{"compound": "tetragonal FeNi15Ge4", "space_group": "P4/mmm, #123", "method": "r2SCAN", "average Bader charge of Fe [e]": 0.55, "average Bader charge of Ni [e]": -0.09, "average Bader charge of Ge [e]": 0.21}
{"compound": "monoclinic C10H11MnO3", "space_group": "P21/m, #11", "method": "r2SCAN+rVV10", "average Bader charge of Mn [e]": 1.04, "average Bader charge of H [e]": 0.05, "average Bader charge of C [e]": 0.21, "average Bader charge of O [e]": -1.22}
{"compound": "tetragonal PtCrSbO6", "space_group": "P42nm, #102", "method": "r2SCAN+U", "average Bader charge of Pt [e]": 1.73, "average Bader charge of Cr [e]": 1.94, "average Bader charge of Sb [e]": 3.08, "average Bader charge of O [e]": -1.13}
{"compound": "monoclinic C3H4CdIN3S", "space_group": "P21/c, #14", "method": "r2SCAN+rVV10", "average Bader charge of Cd [e]": 1.03, "average Bader charge of C [e]": 0.74, "average Bader charge of N [e]": -1.00, "average Bader charge of H [e]": 0.10, "average Bader charge of S [e]": -0.16, "average Bader charge of I [e]": -0.51}
{"compound": "monoclinic SnGeSe3", "space_group": "P21/c, #14", "method": "r2SCAN+rVV10", "average Bader charge of Sn [e]": 0.96, "average Bader charge of Ge [e]": 1.01, "average Bader charge of Se [e]": -0.66}
{"compound": "Na3CrN3", "space_group": "Cmc21", "method": "r2SCAN", "average Bader charge of Na [e]": 0.85, "average Bader charge of Cr [e]": 1.76, "average Bader charge of N [e]": -1.44}
{"compound": "orthorhombic NbSn3", "space_group": "Imm2, #44", "method": "r2SCAN", "average Bader charge of Nb [e]": 0.68, "average Bader charge of Sn [e]": -0.23}
{"compound": "orthorhombic KNpF4", "space_group": "Cmmm, #65", "method": "r2SCAN+U", "average Bader charge of K [e]": 0.90, "average Bader charge of Np [e]": 2.37, "average Bader charge of F [e]": -0.82}
{"compound": "monoclinic TcO(SO4)", "space_group": "C2/c, #15", "method": "r2SCAN", "average Bader charge of Tc [e]": 2.21, "average Bader charge of S [e]": 4.12, "average Bader charge of O [e]": -1.27}
{"compound": "C10H16O3", "space_group": "P21", "method": "r2SCAN+rVV10", "average Bader charge of C [e]": 0.29, "average Bader charge of H [e]": 0.04, "average Bader charge of O [e]": -1.20}
{"compound": "cubic HoPt4In", "space_group": "F-43m, #216", "method": "r2SCAN", "average Bader charge of Ho [e]": 1.78, "average Bader charge of Pt [e]": -0.62, "average Bader charge of In [e]": 0.70}
{"compound": "orthorhombic CsNa2BSe3", "space_group": "Pmmn, #59", "method": "r2SCAN+rVV10", "average Bader charge of Cs [e]": 0.80, "average Bader charge of Na [e]": 0.85, "average Bader charge of B [e]": 0.96, "average Bader charge of Se [e]": -1.15}